Computed values

| Formula | Symmetry | System | Theory | c-axis resistivity scaling figure of merit (ρ_0λ) [10⁻¹⁶ Ω m²] |
|---|---|---|---|---|
| Sc3Cu2Al | P4/mmm | on the lattice of Ti3Cu2Al | PBEsol | 8.029 |
| LaPtN | P4_2/mmc | - | r2SCAN | 65.36 |
| BaZn2SiSn | I4mm | using the BaZn2AlSn cell parameters | r2SCAN | 56.20 |
| Au3P2 | P-4m2 | - | PBEsol | 15.85 |
| Ta2ZnAl | I4/mmm | - | r2SCAN | 13.39 |
| TaGeSi | P4/mmm | - | PBEsol | 17.23 |
| hexagonal close-packed Rh | - | at a pressure of 8 GPa | r2SCAN | 2.643 |
| Au3Al | R-3m | - | r2SCAN | 19.67 |
| HfAgGe | P-6m2 | - | PBEsol | 12.44 |
| Au5In | P4/mmm | - | PBEsol | 11.15 |
| WSn | P6/mmm | - | PBEsol | 8.811 |
| Hf2ZnCd | P4/mmm | - | r2SCAN | 20.30 |
| PdCu5 | P-62m | - | PBEsol | 9.575 |
| TaCu2Al3 | P4/mmm | - | r2SCAN | 15.73 |
| Nb3Au2 | I4/mmm | - | r2SCAN | 17.44 |
| ordered W1.5Mo0.5Ru | P4/mmm | using the Nb3MoRu2 cell parameters | PBEsol | 11.00 |
| RuCoNiAl3 | P3m1 | - | r2SCAN | 16.24 |
| CaLa2Zn3 | P4/mmm | - | r2SCAN | 21.02 |
| Ti3MoCu2 | P-3m1 | - | r2SCAN | 9.938 |
| CuAuSn | P4/nmm | - | PBEsol | 10.09 |
| LaRuRhP2 | I-4m2 | - | r2SCAN | 15.41 |
| CdYZn4 | P6/mmm | - | PBEsol | 9.035 |
| Ti2AgCuAl2 | P-6m2 | - | r2SCAN | 4.936 |
| SrMgAg2In2 | P-3m1 | - | r2SCAN | 32.98 |
| SrCuZnGa2 | I-4m2 | using the SrAuZnGa2 cell parameters | r2SCAN | 13.06 |
| Hf3Zn2Sn | P4/mmm | - | r2SCAN | 34.04 |
| SrTiPt | P4/nmm | using the SrHfPt cell parameters | PBEsol | 115.5 |
| Ba2Au2SnAs | P-6m2 | - | r2SCAN | 245.3 |
| Hf2TiN3 | I4/mmm | - | r2SCAN | 19.70 |
| Pd5In | R32 | using the Ag5In cell parameters | r2SCAN | 21.70 |
| LuCuAl | P6_3mc | using the LuCuSn cell parameters | r2SCAN | 7.578 |
| TiNi2B2 | I4/mmm | - | r2SCAN | 6.030 |